{"compound": "non-crystalline InGaZnO4 formed by cooling at 270 kelvin per picosecond", "system": "Ga atom (bonded to 4 O; 3.83 Å from the defect) at an O vacancy holding two H (charge 0; as two H on metals; the missing O was bonded to 3 Zn; nearest metals Zn at 1.6 Å, Zn at 2.1 Å, Zn at 2.3 Å, Zn at 3.1 Å and In at 3.7 Å)", "method": "r2SCAN", "remark": "not checked against measurements; a learned potential made the glass; with the core hole its sign may differ", "initial-state contribution to the Ga 1s binding energy shift from the average over Ga atoms in the defect-free film [eV]": 0.13, "defect-induced initial-state shift in the Ga 1s binding energy of the same atom [eV]": -0.09}